Computed values

W impurity at the Σ5 (210)[001] symmetric tilt grain boundary in face-centered cubic Cu, 0.86 nm² per solute atom / RPBE (remark: only its sign in r2SCAN was checked against measurements) / Rice-Wang embrittlement energy per solute atom, signed negative for embrittlers and positive for cohesion enhancers, solute not redistributed after cleavage 1.68 eV
Mg segregated at the Σ9 (114)[1-10] symmetric tilt grain boundary in bcc Mo, 0.84 nm² per solute atom / PBEsol (remark: only its sign in r2SCAN was checked against measurements) / Rice-Wang change in cleavage work per impurity atom (negative when embrittling), impurity at its minimum-energy site on either cleaved surface -1.06 eV
Mo at the (10-13)[1-210] symmetric tilt grain boundary in hcp Ru, one solute atom per 0.67 nm² / PBEsol (remark: only its sign in r2SCAN was checked against measurements) / Rice-Wang embrittlement energy per solute atom, signed negative for embrittlers and positive for cohesion enhancers, solute not redistributed after cleavage 0.22 eV